Simulation summary

Ge2BiSb3Te8, ultrathin sheet, +1.5% biaxial strain in its plane
functional: r2SCAN
strain energy: 3.275 meV per atom
average in-plane stress (tensile positive): 1.609 N/m

half-Heusler YNiBi, +3% biaxial strain in the (001) plane, other dimensions held
functional: r2SCAN+rVV10
strain energy: 26.13 meV per atom
avg. in-plane stress (+ = tension): 5.857 GPa

Sn2Si2Ge3C (Cm), -1.5% biaxial strain in the (100) plane
functional: PET-OMat-S (machine-learned potential)
strain energy: 4.073 meV per atom
avg. in-plane stress (+ = tension): -1.958 GPa

LaLuO2S (P3m1), +1.5% biaxial strain in the (0001) plane, other dimensions held
functional: SevenNet-l3i5 (machine-learned potential)
strain energy: 5.215 meV per atom
avg. in-plane stress (+ = tension): 2.493 GPa

cubic diamond (carbon), +0.5% biaxial strain in the (111) plane
functional: r2SCAN+D3(BJ)
strain energy: 0.956 meV per atom
avg. in-plane stress (+ = tension): 6.368 GPa

high tridymite (silica), +1.2% biaxial strain in the (0001) plane
functional: PET-OMat-S+D3(BJ) (machine-learned potential)
strain energy: 4.245 meV per atom
avg. in-plane stress (+ = tension): 3.272 GPa

NbReGe2Si2 (Cm), +0.5% biaxial strain in the (001) plane
functional: MACE-MPA-0 (machine-learned potential)
strain energy: 0.731 meV per atom
avg. in-plane stress (+ = tension): 1.583 GPa

wurtzite ZnSe (P63mc), -2.4% biaxial strain in the (10-10) plane
functional: Stillinger-Weber (force field)
strain energy: 8.890 meV per atom
avg. in-plane stress (+ = tension): -2.724 GPa

ZrPtS4 (C2/m), -0.8% uniaxial strain along [001]
functional: PET-OMAD-S+D3(BJ) (machine-learned potential)
strain energy: 0.394 meV per atom
tension-positive uniaxial stress: -0.794 GPa

paraelectric lithium niobate, -4.5% biaxial strain in the (0001) plane, other dimensions held
functional: SevenNet-0 (machine-learned potential)
strain energy: 49.53 meV per atom
avg. in-plane stress (+ = tension): -17.97 GPa

KAlTe2 (I4/mcm), +1% biaxial strain in the (001) plane
functional: MACE-MPA-0 (machine-learned potential)
strain energy: 0.672 meV per atom
avg. in-plane stress (+ = tension): 0.313 GPa

In5GaP6 (P3m1), +0.75% uniaxial strain along [0001]
functional: GFN1-xTB (tight binding)
strain energy: 0.386 meV per atom
tension-positive uniaxial stress: 0.683 GPa

SnSiGe2 (P-4m2), +2.4% uniaxial strain along [001]
functional: r2SCAN
strain energy: 3.831 meV per atom
tension-positive uniaxial stress: 2.227 GPa

In2SeS, sheet, +3% biaxial strain in its plane
functional: PBEsol
strain energy: 12.91 meV per atom
average in-plane stress (tensile positive): 1.984 N/m

La2RuAlO6 (I4/m), -1.2% uniaxial strain along [001]
functional: MACE-MPA-0 (machine-learned potential)
strain energy: 1.194 meV per atom
tension-positive uniaxial stress: -2.721 GPa

ordered GaSb0.75As0.25 (P-43m), +1% uniaxial strain along [001]
functional: SevenNet-l3i5 (machine-learned potential)
strain energy: 0.341 meV per atom
tension-positive uniaxial stress: 0.394 GPa

Be3ZnO3Se (Pm), -1.5% uniaxial strain along [100]
functional: SevenNet-0+D3(BJ) (machine-learned potential)
strain energy: 0.764 meV per atom
tension-positive uniaxial stress: -1.505 GPa

CdHgPCl (Pmm2), +1.2% biaxial strain in the (010) plane
functional: PBE
strain energy: 1.040 meV per atom
avg. in-plane stress (+ = tension): 0.610 GPa

In3GaTe2Se2 (Cm), -0.5% uniaxial strain along [100]
functional: LDA
strain energy: 0.051 meV per atom
tension-positive uniaxial stress: -0.114 GPa

defect chalcopyrite cadmium aluminum selenide (I-4), +0.8% biaxial strain in the (001) plane
functional: PBEsol
strain energy: 0.349 meV per atom
avg. in-plane stress (+ = tension): 0.315 GPa

ordered Ga0.5Al0.5Sb0.75As0.25 (R3m), +0.5% biaxial strain in the (11-20) plane
functional: PBE
strain energy: 0.429 meV per atom
avg. in-plane stress (+ = tension): 0.533 GPa

ordered AlP0.25Sb0.75 (Pmm2), +2% biaxial strain in the (001) plane, other dimensions held
functional: PBEsol
strain energy: 8.497 meV per atom
avg. in-plane stress (+ = tension): 2.476 GPa

Ba3ZrTi2O9 (Cmm2), -0.8% biaxial strain in the (100) plane
functional: rigid-ion Morse (force field)
remark: doubtful
strain energy: 1.924 meV per atom
avg. in-plane stress (+ = tension): -2.885 GPa

TiCrAlC (P-3m1), -2% biaxial strain in the (0001) plane
functional: PET-MAD-S 1.6 (machine-learned potential)
strain energy: 8.281 meV per atom
avg. in-plane stress (+ = tension): -5.818 GPa

B4 zinc oxide, +2.4% uniaxial strain along [0001]
functional: PBEsol
strain energy: 3.141 meV per atom
tension-positive uniaxial stress: 3.673 GPa

Mg4TiSnO8 (F-43m), +3% shear strain between [110] and [001]
functional: PBEsol
strain energy: 2.864 meV per atom
shear component of the stress tensor: 2.811 GPa

L10 NiCu (P4/mmm), +3% biaxial strain in the (100) plane
functional: EAM (force field)
strain energy: 18.52 meV per atom
avg. in-plane stress (+ = tension): 8.255 GPa

nevskite (BiSe) (P-3m1), -0.8% biaxial strain in the (0001) plane
functional: GFN1-xTB (tight binding)
strain energy: 0.796 meV per atom
avg. in-plane stress (+ = tension): -0.594 GPa

antimony oxysulfide, ultrathin sheet, +4.8% uniaxial strain in its plane, at right angles to a shortest lattice vector
functional: MACE-MPA-0 (machine-learned potential)
strain energy: 5.969 meV per atom
uniaxial stress as force per unit width (positive for tension): 0.894 N/m

aluminum nitride (F-43m), +0.8% biaxial strain in the (110) plane
functional: PBE+D3
strain energy: 1.889 meV per atom
avg. in-plane stress (+ = tension): 3.583 GPa

tungsten disulfide, ultrathin sheet, +1% biaxial strain in its plane
functional: GFN1-xTB (tight binding)
strain energy: 2.539 meV per atom
average in-plane stress (tensile positive): 1.340 N/m

W2MoSi6 (C222), +1.5% uniaxial strain along [100], other dimensions held
functional: PET-OMAD-S (machine-learned potential)
strain energy: 3.591 meV per atom
tension-positive uniaxial stress: 5.663 GPa